Within PBE, Pb4S3Se in R-3m is found to have an average volume per atom of 27.8 Å3/atom. Within revPBE+D3(BJ), a (1 1 0) slab of cubic diamond (carbon) (20.1 Å thick hydrogen-passivated film) is found to have a computed minimum direct band gap of 1.897 eV. Experimentally, bulk C (diamond, Fd-3m) has a smallest direct gap of 7.2 eV (298 K). Within SCAN, Hg2SeTe in P3m1 (remark: doubtful: it includes the strain energy of another functional's geometry) is found to have an E_form of -0.17 eV per atom. Within MS2, Hf2TaNbTe8 in C2/m is found to have a computed bandgap of 0.00 eV. Within rev-vdW-DF2, a 2D form of V2Sn3O8 in C2 (2L) is found to have an electron effective mass m* of 2.59 m₀. Within LDA, a (11-20) slab of MoWN2 in P3m1 (8.7 Å thin film) is found to have an average nearest-neighbor distance ⟨d_NN⟩ of 1.964 angstrom, a slab thickness between the outermost nuclei of 7.531 angstrom and a minimum atomic pair distance r_min of 1.906 angstrom. Within SCAN, the (11-20) surface of BiP in R3m (12.2 Å film) is found to have a computed bandgap of 0.23 eV. Within r2SCAN, neutral interstitial O in TiLuSi in P4/nmm (24-atom cell, chemical potentials of the pure elements) is found to have a ΔE_f of -4.85 eV. Within PBE, LuLiCs2Cl6 in Fm-3m is found to have a cell length a of 10.55 angstrom. When it is measured, a = 10.409 Å (elpasolite). NiTiHf2Si8 in Pm was studied in PBE, where its average DOS within approximately ±0.4 eV of the Fermi level equals 0.279 states/eV per atom. Within r²SCAN+D3(BJ), a 2D form of ZnMg2Cl6 in C2/m (layer count 1) is found to have an E_vac − E_CBM of 2.64 eV. A (11-20) slab of MgCdTe2 in P3m1 (4.6 Å thin film) was studied in LDA, where its specific surface energy equals 0.36 J/m². Within PBE, a slab cut parallel to the (100) plane of indium bismuthide (thickness ≈ 10 Å) is found to have a work function of 3.93 eV. Within PBE0+D3(BJ), a (11-20) slab of wurtzite silver bromide (4.4 Å thin film) is found to have an E_vac − E_CBM of 2.91 eV. When AgBr (Fm-3m) is measured, the electron affinity is 3.5 eV (approximate value). Within LDA, WTi in Cmmm is found to have an average DOS within approximately ±0.2 eV of the Fermi level of 1.301 states/eV per atom and an average Fermi velocity of 4.324 10⁵ m/s. Within optB86b-vdW, PtCoGeSi in Pmn2_1 is found to have an average DOS within approximately ±0.2 eV of the Fermi level of 0.225 states/eV per atom.